Simulation summary

Within r2SCAN meta-GGA, Cu on B's site in cubic BAs in F-43m (net spin 2 μB at charge 0 and 1 μB at charge -1) (remark: the spin is unsure) is found to have a generalised configuration coordinate offset ΔQ between the 0 and -1 charge states of 1.06 amu^½ Å and a maximum atomic displacement between charge states 0 and -1 of 0.05 Å.

Within HISS, a Ga vacancy near the interface of Si3N4 on the polar faces of Al0.25Ga0.75N (0.7 Å into the Al0.25Ga0.75N from interface 1, the metal face, (0001), of Al0.25Ga0.75N against Si3N4, at a site bonded to 4 N, Fermi level at the VBM of Al0.25Ga0.75N, against α-Ga) (remark: one site in one model; includes a wider rearrangement of the stack; not converged with the cell's size; a hybrid's energy for a metal is a doubtful reference; not checked against measurements) is found to have a formation energy of the defect with charge q = +4 of 1.87 eV and a formation energy of the defect with charge q = +3 of 2.41 eV.

Pt on Al's site in zinc-blende AlP in F-43m was studied in G0W0@r2SCAN + r2SCAN relaxation energies (remark: spin-orbit coupling matters here, and is left out; less sure for a partly filled d or f shell; not converged with the cell's size; not checked against measurements), where its donor level (+1/0) above E<sub>v</sub> equals 0.88 eV.

The reaction O-H* + Al(acac)3 → O-Al(acac)2* + Hacac (first ligand exchange) on hydroxylated Al<sub>2</sub>O<sub>3</sub>(0001) of the α phase, with 15.3 bridging OH groups per nm² (simulation box cross-sectional area: 1.37 nm2) was studied in RPBE//r2SCAN+rVV10 (remark: not checked against measurements), where its final-state energy with the by-product desorbed, referenced to the isolated reactants (best site found) equals 1.11 eV.

Within HSE06 on r2SCAN geometries, an H atom (of a hydroxyl; nearest O at 0.972 and 2.23 Å; its O has Zn at 1.97 Å (which has 4 O), Zn at 2.13 Å (5 O), In at 2.41 Å (6 O)) at interstitial H (charge -1; as a hydroxyl; nearest metals Zn at 2.5 Å, Zn at 2.5 Å, In at 2.7 Å, In at 2.9 Å and Zn at 3.0 Å) in a-InZnO (In:Zn = 1:2) (remark: such values missed their lab check, which had only other elements; a learned potential made the glass; it may ionize in a larger cell; metals trap two of the electrons, and in HSE06 such forms are almost never as stable as charge +1; includes a lasting rearrangement of the glass) is found to have a ²H QCC (C_Q) of 0.282 MHz and a η (EFG) of 0.03.

The (H<sub>i</sub> + F<sub>O</sub>) complex in cubic yttrium oxide (charge -1, spin 1/2, about C1 symmetry, nucleus: Y with 6 O at 2.25 to 2.37 Å, 3.74 Å from the atom with the most spin) was studied in DD-PBE0 on HSE06 geometries (remark: hardly checked against measurements for such a metal; the orbital term is left out, and may be large; the isotropic part lacks core polarization), where its isotropic part of the ⁸⁹Y hyperfine tensor equals -21.8 MHz and its A<sub>dip</sub>(⁸⁹Y) (A∥ = A<sub>iso</sub> + 2A_dip) equals -2.79 MHz.

Within harmonic transition-state theory on r2SCAN+rVV10//rev-vdW-DF2, the dissociation of adsorbed IrF<sub>6</sub> into adsorbed IrF<sub>5</sub> and adsorbed F on the Si-terminated (011) surface of IrSi (b < a < c setting) precovered with 7.6 Si per nm² (slab area 1.57 × 10⁻¹⁴ cm² per cell) (remark: the same calculation in rev-vdW-DF2 missed its lab check on clean surfaces' barriers; the surface itself rearranges; an adsorbed state may be short-lived; it may split as it lands; may be too fast, as any rise to the separated fragments isn't counted; further bonds break past the saddle) is found to have a log10(k<sub>f</sub>/s⁻¹) at 200 °C of 11.4, a log10(k<sub>f</sub>/s⁻¹) at 300 °C of 11.7 and a log10(k<sub>f</sub>/s⁻¹) at 400 °C of 11.9.

C<sub>i</sub> migration in niobium nitride (NbN) in P-6m2, No. 187 (resting state: C_N + kicked-out N) was studied in PBEsol on rescaled r2SCAN geometries (remark: not checked against measurements), where its E<sub>m</sub> in the (001) plane (w/o ZPE) equals 1.89 eV and its migration energy E<sub>m</sub> within the (001) plane including r2SCAN ZPE equals 1.83 eV.

One impact of a neutral 50 eV Ar atom on initially bare monoclinic HfO2(-111), after adding 10.7 HF per nm² (incident along the normal, on a line that passes 1.26 Å from H 0.3 Å below the top and 1.79 Å from F 0.2 Å below the top, slab at 0 K) was studied in r2SCAN molecular dynamics (remark: not checked against measurements; a longer run might end differently; one trajectory, not a mean), where its number of original slab bonds still broken between the remaining atoms after relaxation equals 1 and its number of bonds formed anew between the slab's remaining atoms, relaxed structure equals 1.

An O atom (bonded to 4 In; 2.78 Å from the defect) at interstitial H (charge -1; as H on metal; nearest metals Ga at 1.7 Å, In at 1.9 Å, In at 2.9 Å, In at 3.2 Å and Ga at 3.6 Å) in a-InGaO (In:Ga = 2:1) was studied in HSE06 on r2SCAN geometries (remark: such values missed their lab check; a learned potential made the glass; usually not the lowest form at this charge), where its ¹⁷O C_Q equals 2.32 MHz.

Within rev-vdW-DF2, CH2CCHC adsorbed on Al/Ru-terminated RuAl(110) is found to have a total net Bader charge summed over the adsorbate atoms of -1.54 e, a work function change upon adsorption at one adsorbate per 1.01 nm² of -0.35 eV and a highest unscaled harmonic adsorbate frequency ω<sub>max</sub> of 3049 1/cm.

the Ir(100) surface reaction Ir(cyclo[CCH<sub>2</sub>CH<sub>2</sub>CHCHCH<sub>2</sub>CH<sub>2</sub>CH])(MeCp)* → Ir(MeCp)* + cyclo[CCH<sub>2</sub>CH<sub>2</sub>CHCHCH<sub>2</sub>CH<sub>2</sub>CH]* was studied in harmonic transition-state theory on r2SCAN+rVV10//rev-vdW-DF2 (remark: the same calculation in rev-vdW-DF2 missed its lab check on barriers; an adsorbate's ring lies on the surface, and has nearly left its metal; a much lower path may exist; no saddle, and the path may rise further), where its log10(k<sub>f</sub>/s⁻¹) at 200 °C equals 2.5, its log10(k<sub>f</sub>/s⁻¹) at 300 °C equals 4.5 and its log10(k<sub>f</sub>/s⁻¹) at 400 °C equals 5.9.

An In atom (bonded to 5 O; 2.75 Å from the defect) at two interstitial H from a split H2 (charge 0; as one H on metal and a hydroxyl; the metals nearest to either H are Zn at 1.6 Å, Zn at 2.4 Å, In at 2.5 Å, Zn at 2.6 Å and In at 2.7 Å) in a-InZnO (In:Zn = 2:1) was studied in HSE06 on r2SCAN geometries (remark: such values missed their lab check, which had only other elements; a learned potential made the glass; the sign means little, as η is near 1), where its ¹¹⁵In quadrupole coupling C_Q (eQV_zz/h) equals 235 MHz.

Within r2SCAN meta-GGA, Gd on Ti's site in tetragonal BaTiO3 in P4mm (remark: the perfect host is probably unstable at 0 K) is found to have a gadolinium Bader net charge at a total defect charge of +1 of 2.13 e and a gadolinium Bader net charge at a total defect charge of -1 of 2.12 e.

Within optB86b-vdW on r2SCAN geometries, Mo diffusing by the vacancy mechanism in hafnium diboride (HfB<sub>2</sub>) in P6/mmm, No. 191 (substituting for Hf, as a complex with a vacant Hf site) is found to have a magnetic moment of Mo at the transition state of 0.13 μ_B.

Os<sub>Mg</sub> in rock-salt magnesium oxide (net magnetization 1 μB (q = +1), 0 μB (q = 0)) was studied in DD-r2SCAN, where its generalised configuration coordinate offset ΔQ between the +1 and 0 charge states equals 1.07 amu^½ Å and its maximum atomic displacement between charge states +1 and 0 equals 0.09 Å.

the reaction Ru(CH2CHCH2)2(cod)* → Ru(cyclo[CCH2CH2CHCHCH2CH2CH])(CH2CHCH2)2* + H* on Ru(0001) precovered with 1.9 CH2CHCH2 per nm² (1.59 nm² cell, cod: 1,5-cyclooctadiene) was studied in RPBE//rev-vdW-DF2 (remark: the barrier may be too high, as the path starts above the reactants' lowest state; the reactant is unbound in this method, so this means little), where its energy barrier for the surface reaction from the adsorbed initial state equals 2.37 eV.

Within all-electron r2SCAN ΔSCF on r2SCAN+rVV10 geometries, an N atom (bonded to 2 H and N) of gaseous 1,1-dimethylhydrazine (Me2NNH2) (isolated, in vacuum) is found to have a N 1s CLS relative to N coordinated to 3 H in an isolated NH<sub>3</sub> molecule of 0.00 eV.

Within ωB97M-V/SMD//B3LYP-D4, the second intermediate in the aqueous cleavage of the Si-Ge bond of Si(OH)2F-GeH3 (a cluster model of SiGe) by water (3 further explicit waters, in pure water, associative path; at this point: with the bond broken and a new group on the center) is found to have an intrinsic atomic orbital partial charge on the central silicon atom of 2.01 e and a charge of the departing Ge atom in the intrinsic atomic orbital basis of -0.28 e.

Within r2SCAN meta-GGA, an H atom (neighbours Zn at 1.69 Å (which has 3 O), Ga at 1.70 Å (3 O); nearest O at 2.59 and 2.82 Å) at an O vacancy holding one H (charge 0; as H on metal; the missing O was bonded to 2 Ga and 2 Zn; nearest metals Zn at 1.8 Å, Ga at 2.1 Å, Zn at 2.6 Å, Ga at 2.8 Å and Zn at 3.1 Å) in a-GaZnO (Ga:Zn = 1:1) (remark: not checked against measurements; a learned potential made the glass; it may ionize in a larger cell; this form is never the stable one in HSE06) is found to have a ¹H Fermi contact hyperfine coupling of 10.6 MHz, a ¹H hyperfine coupling tensor principal component (smallest in magnitude) of 10.0 MHz, a principal ¹H hyperfine coupling constant of intermediate magnitude of 10.1 MHz and a principal value of A(¹H) with the largest magnitude of 11.6 MHz.

Within RPBE, diffusion of Cl along the Σ9 (114)[1-10] symmetric tilt grain boundary of fcc Cu (remark: the same calculation in r2SCAN missed its lab check) is found to have an activation enthalpy of diffusion in the [1-10] direction, including any defect formation enthalpy of 0.93 eV and an activation enthalpy of diffusion in the [22-1] direction, including any defect formation enthalpy of 1.26 eV.

The etch step (*O)2SiF2 + H(g) → (*O)SiF2• + *OH (H• breaking the Si-O back bond, from the O side) on amorphous SiO<sub>2</sub> with a surface F coverage of 4.1 nm⁻² (Si–F = 1.56/1.58 Å and Si–O = 1.60/1.61 Å for one Si of the site before scission of its 1.61 Å bond, 1.45 nm² supercell) was studied in HSE06-D3(BJ)//r2SCAN+rVV10 (remark: not checked against measurements; one patch of a glass that a learned potential made; one site of one small amorphous model; other bonds change too; the surface is metastable, as it has a lower form), where its E<sub>rxn</sub> (product minus isolated reactants) equals 0.63 eV.

the aqueous reaction SiF<sub>3</sub>-NHSiH<sub>3</sub> + OH⁻ (Si–N scission, SiN_x cluster model) (no additional explicit H2O molecules, 1 mol/L etchant, associative route) was studied in ωB97M-V/C-PCM//B3LYP-D4 (remark: this method missed its lab check; with so few waters the barrier may be far off; ωB97M-V's Si-N barriers are far below those from measured etch rates), where its overall free-energy barrier ΔG‡ (25 °C, largest climb from the reactants or any earlier minimum) equals 121.8 kJ/mol and its log10 of the Eyring rate constant per bond (s⁻¹) at 25 °C and 1 M etchant equals -8.6.

The (H<sub>i</sub> + V<sub>Ga</sub>) complex in zinc-blende gallium phosphide in F-43m, No. 216 (charge 0, spin 1, about C3v symmetry, nucleus: P with 1 H at 1.41 Å and 3 Ga at 2.36 Å, 3.94 Å from the atom with the most spin) was studied in r2SCAN on HSE06 geometries, where its integrated spin magnetization in the atom's Voronoi volume equals 0.008 electrons.